Computed values

Crystal; Space group; Functional; Lowest optical phonon at the zone centre (negative if imaginary) [cm⁻¹]
Nb2V3Al; R-3m; PET-OMat-S (machine-learned potential); 143.0